amorphous InGaZnO4 (cooled at 270 K/ps), In atom (bonded to 5 O; 3.92 Å from the defect) at an O vacancy (charge 0; the missing O was bonded to 2 In and 1 Zn; nearest metals Zn at 1.7 Å, In at 1.9 Å, In at 2.4 Å, Zn at 2.9 Å and Zn at 3.1 Å) by HSE06 on r2SCAN geometries (remark: such values missed their lab check, which had only other elements; a learned potential made the glass) => ¹¹⁵In quadrupolar coupling constant C_Q -213 MHz
In-Ga-Zn oxide (amorphous, 3:1:2 metal atomic ratio), In atom (bonded to 5 O at 2.12 to 2.34 Å), pristine structure from quench run 7 by r2SCAN with semicore states (remark: such values missed their lab check, which had only other elements; a learned potential made the glass) => ¹¹⁵In quadrupolar coupling constant C_Q 143 MHz
In-Ga-Zn oxide (amorphous, 2:1:1 metal atomic ratio), In atom (bonded to 6 O at 2.08 to 2.47 Å), pristine structure from quench run 3 by DFT-r2SCAN (remark: such values missed their lab check, which had only other elements; a learned potential made the glass; the sign means little, as η is near 1) => ¹¹⁵In quadrupolar coupling constant C_Q -223 MHz, electric field gradient asymmetry parameter 0.93
In-Ga-Zn oxide (amorphous, 4:2:3 metal atomic ratio), In atom (bonded to 6 O; 3.03 Å from the defect) at interstitial H (charge +1; as a hydroxyl; nearest metals Zn at 2.3 Å, Zn at 2.4 Å, Zn at 2.4 Å, In at 2.5 Å and Ga at 3.0 Å) by LAK on r2SCAN geometries (remark: such values missed their lab check, which had only other elements; a learned potential made the glass) => ¹¹⁵In quadrupolar coupling constant C_Q 79 MHz